initially bare m-HfO2(-111) after substitution of 3.1 O/nm² by 2 Br per O removed, reaction O(surface) + 2 HBr(g) → 2 Br(surface) + H2O(g), surface area of 1.31 nm² per cell; (RPA+rSE)@PBEsol//r²SCAN+rVV10 (remark: not checked against measurements; rSE may overbind here); mean reaction energy (from zero up to this coverage) -1.72 eV
gas-phase dissociative electron attachment e⁻ + GeCl(NMe2)2 → Ge(NMe2)2⁻ + Cl; PBE0-D3(BJ)//ωB97X-D3(BJ) (remark: not checked against measurements); thermochemical threshold energy at 0 K 2.22 eV
a free-standing (100) film of 6 cation layers cut from antipolar orthorhombic (Pbca) Hf0.5Zr0.5O2, indexed on a 10.0 × 5.2 × 5.1 Å cell, Hf and Zr in alternate planes, with 4 H2O taken up on each face per 27 Å² cell; r²SCAN+rVV10 (remark: the same calculation in HSE06 missed its lab check; some molecules are loosely bound and turn easily; sensitive to the arrangement of H; the k-mesh can miss a band edge); ionisation energy (from the bulk band edge, mean of both faces) 7.94 eV
interstitial carbon beneath the stepped Ir(211) surface, areal carbon concentration 1.4 nm⁻², lowest-energy configuration with the atom 2.15–4.3 Å below the surface; r²SCAN+rVV10 on rescaled rev-vdW-DF2 geometries (remark: the same calculation in rev-vdW-DF2 missed its lab check on pure metals); absorption energy (C taken from gaseous CH4 minus 2 H2, negative if exothermic) 3.83 eV; energy relative to C on the surface 2.50 eV